Calculated properties

compound, symmetry, method, colour CIELAB (L*), colour CIELAB (a*), colour CIELAB (b*), colour CIELAB (C*)
Zn₂Pt₅Ge, "Pbam, no. 55", DFT-r2SCAN, 84, -1, 7, 7
InCrCo₂ Heusler alloy, -, DFT-r2SCAN, 76, 1, 1, 1
In₆YLa₅, "Immm, no. 71", DFT-r2SCAN, 82, -3, 1, 3
Pd₂RhY₅, "Pbam, no. 55", DFT-r2SCAN, 76, 3, 16, 16
YFeC, Imma, DFT-r2SCAN, 70, 3, 0.00, 3
Al₅Zn₂, "C2/c, no. 15", DFT-r2SCAN, 95, 0.00, -1, 1
GaCuRuMg, "F4̄3m, no. 216", DFT-r2SCAN, 75, 2, 7, 8
GaPd₅La₂, "I4mm, no. 107", DFT-r2SCAN, 75, 2, 7, 7